DFT results

wurtzite SiGe in P63mc, +1.2% biaxial strain in the (0001) plane
functional: GFN1-xTB (tight binding)
energy relative to the unstrained cell: 3.308 meV/atom
mean in-plane stress, positive in tension: 1.864 GPa

HfWN2 in P-6m2, no. 187
functional: DFT-r2SCAN
energy of formation: -1.01 eV/atom